Calculated properties

[r2SCAN+rVV10] Bi3SbTe6 (#11): density = 7.04 g/cm3, formation energy ΔEcp relative to the most competing phases = 43 meV/atom, cohesive energy (E_coh) = 2.71 eV atom⁻¹
[DFT-r2SCAN] Ru3Sc3SiP2 (#189): enthalpy of formation = -1.26 eV atom⁻¹